{"compound": "As substituting for Si at the metastable form of the coincidence interface of Si-terminated NiSi2(111) with N-terminated TiN(111)", "system": "lowest-energy site, one solute atom per 0.88 nm², 7:12 surface unit cell match, twist angle 10.9°, TiN strain -2.8% and -2.8%", "method": "r2SCAN", "remark": "an idealized interface, with no sites tried inside the TiN; the clean interface may be only metastable", "shortest As-Ni distance from the solute [Å]": 2.29, "shortest As-Si distance from the solute [Å]": 2.62, "q_Bader of the As solute [e]": -0.16, "Voronoi volume VV of solute As [Å^3]": 16.1}